Rb4MgAs2 [R-3m] / r²SCAN+rVV10 shifted to the HSE06 gap / refractive index at 589 nm (across c) 2.47 / refractive index at 589 nm (along c) 3.23
F5P [I4/m, tetragonal] / r²SCAN+rVV10 shifted to the HSE06 gap / refractive index at 589 nm (across c) 1.40 / refractive index at 589 nm (along c) 1.42
nabimusaite (Ca12FKO26S2Si4) / r²SCAN shifted to the HSE06 gap / refractive index at 589 nm (across c) 1.69 / refractive index at 589 nm (along c) 1.67
Ba2S8Zr3 [C2/m, monoclinic] / r²SCAN+rVV10 shifted to the HSE06 gap / refractive index at 589 nm (at 8° from a) 2.59 / refractive index at 589 nm (nearly perpendicular to the ab plane) 2.74 / refractive index at 589 nm (along b) 2.80
Cr3S8TlV2 [Cm, monoclinic] / r²SCAN shifted to the HSE06 gap / refractive index at 589 nm (nearly perpendicular to the ab plane) 3.40 / refractive index at 589 nm (along b) 3.52 / refractive index at 589 nm (at 5° from a) 4.10
Fr3O4Pt2 [Cmcm, orthorhombic] / r²SCAN shifted to the HSE06 gap / refractive index at 589 nm (along a) 2.19 / refractive index at 589 nm (along b) 1.93 / refractive index at 589 nm (along c) 0.02
Sr2TeBrCl [C2/m] / r²SCAN+rVV10 shifted to the HSE06 gap / refractive index at 589 nm (at 47° from a) 1.92 / refractive index at 589 nm (at 30° from c) 1.98 / refractive index at 589 nm (along b) 2.01
LaLuO3 [R-3, rhombohedral] / r²SCAN shifted to the HSE06 gap / refractive index at 589 nm (across c) 2.02 / refractive index at 589 nm (along c) 1.99
Cs3PbGe2Br9 [P-3m1] / r²SCAN shifted to the HSE06 gap with spin–orbit coupling / refractive index at 589 nm (across c) 2.79 / refractive index at 589 nm (along c) 2.81
CuFeAlO4 [P21] / r²SCAN+U shifted to the HSE06 gap / refractive index at 589 nm (along b) 2.10 / refractive index at 589 nm (at 10° from c) 2.14 / refractive index at 589 nm (nearly perpendicular to the bc plane) 2.21
AlKMnO4 [P2/m, monoclinic] / r²SCAN+U shifted to the HSE06 gap / refractive index at 589 nm (nearly perpendicular to the ab plane) 1.82 / refractive index at 589 nm (at 3° from a) 2.05 / refractive index at 589 nm (along b) 2.07
Ag2NpRb2Te4 [C2/m, monoclinic] / r²SCAN+rVV10 shifted to the HSE06 gap / refractive index at 589 nm (at 11° from a) 2.41 / refractive index at 589 nm (at 20° from b) 2.64 / refractive index at 589 nm (at 22° from c) 2.71
BaH6Si [R-3m, rhombohedral] / r²SCAN shifted to the HSE06 gap / refractive index at 589 nm (across c) 2.06 / refractive index at 589 nm (along c) 2.07
Cd4O5Pb [I4/m, tetragonal] / r²SCAN shifted to the HSE06 gap with spin–orbit coupling / refractive index at 589 nm (across c) 2.80 / refractive index at 589 nm (along c) 3.26
M-type GdO4Ta [C2/c, monoclinic] / r²SCAN shifted to the HSE06 gap / refractive index at 589 nm (at 55° from a) 2.07 / refractive index at 589 nm (along b) 2.07 / refractive index at 589 nm (at 15° from c) 2.16
GaNaO5W [C2/c, monoclinic] / r²SCAN shifted to the HSE06 gap / refractive index at 589 nm (along b) 2.09 / refractive index at 589 nm (perpendicular to the bc plane) 2.09 / refractive index at 589 nm (along c) 2.14
BInO2 [P41, tetragonal] / r²SCAN shifted to the HSE06 gap / refractive index at 589 nm (across c) 2.42 / refractive index at 589 nm (along c) 3.03
Cs2F3HMg [Immm, orthorhombic] / r²SCAN shifted to the HSE06 gap / refractive index at 589 nm (along a) 1.61 / refractive index at 589 nm (along b) 1.60 / refractive index at 589 nm (along c) 1.61
Cl6FeMnRb2 [Immm, orthorhombic] / r²SCAN+U+rVV10 shifted to the HSE06 gap / refractive index at 589 nm (along a) 1.83 / refractive index at 589 nm (along b) 1.82 / refractive index at 589 nm (along c) 1.81
C2Cs2EuO6 [R-3m, rhombohedral] / r²SCAN shifted to the HSE06 gap / refractive index at 589 nm (across c) 1.74 / refractive index at 589 nm (along c) 1.61
BiS6Y3 [P21/m, monoclinic] / r²SCAN shifted to the HSE06 gap with spin–orbit coupling / refractive index at 589 nm (at 45° from a) 3.11 / refractive index at 589 nm (at 26° from c) 3.26 / refractive index at 589 nm (along b) 3.29
C16H17NSi [P21/m, monoclinic] / r²SCAN+rVV10 shifted to the HSE06 gap / refractive index at 589 nm (along b) 1.58 / refractive index at 589 nm (at 30° from a) 1.98 / refractive index at 589 nm (at 36° from c) 2.19
I6O18PaRb2 [R-3, rhombohedral] / r²SCAN shifted to the HSE06 gap / refractive index at 589 nm (across c) 1.90 / refractive index at 589 nm (along c) 1.98
Cs3TlMg2Br8 [P-3m1] / r²SCAN shifted to the HSE06 gap with spin–orbit coupling / refractive index at 589 nm (across c) 1.76 / refractive index at 589 nm (along c) 1.81
BaBrCaP [R3m, rhombohedral] / r²SCAN+rVV10 shifted to the HSE06 gap / refractive index at 589 nm (across c) 2.68 / refractive index at 589 nm (along c) 2.56
CeCl6Pd [P-1, triclinic] / r²SCAN+rVV10 shifted to the HSE06 gap / refractive index at 589 nm (at 3° from b) 2.56 / refractive index at 589 nm (nearly perpendicular to the bc plane) 2.65 / refractive index at 589 nm (at 32° from c) 2.93
LiPb2Se4Y [P2/m, monoclinic] / r²SCAN+rVV10 shifted to the HSE06 gap / refractive index at 589 nm (nearly perpendicular to the bc plane) 3.31 / refractive index at 589 nm (along b) 3.37 / refractive index at 589 nm (at 3° from c) 3.52